formula & symmetry & method & remark & DOS within ~0.2 eV of E$_F$ [states/eV per atom] \\
\hline
TiW$_6$Ga & No. 38 & r2SCAN+SOC & doubtful: the average over energy may be far from the value at the Fermi level itself, and can even change the other way & 0.534 \\
SbGa3P4 & P3m1 & r²SCAN & - & 0.277 \\